Calculated properties

compound & space group & method & heat of formation [eV atom⁻¹] \\
\hline
AuLaSb & P3m1 & hybrid DFT (HSE06) & -1.1 \\
WNbB$_{2}$ & Amm2 & hybrid DFT (HSE06) & -0.7 \\